First-principles data

a single Zn adatom at a B step (with a triangular microfacet) of Au(111) by RPBE (remark: the same calculation in r2SCAN+rVV10 missed its lab check on barriers) → hopping barrier on the upper terrace 0.096 eV, hopping barrier along the step's foot 0.062 eV, barrier for descending the step by a hop, from its upper edge 0.101 eV, Ehrlich-Schwoebel barrier by a hop (descent saddle less terrace saddle) -0.093 eV, barrier for descending the step by exchange, from its upper edge 0.134 eV, Ehrlich-Schwoebel barrier by exchange (descent saddle less terrace saddle) -0.060 eV